{"formula": "TaHfBa2O6", "sg": "P4/mmm", "case": "biaxially strained by +2% in the (110) plane", "xc": "BLYP", "density of states within about 0.2 eV of the Fermi energy [states/eV per atom]": 0.246}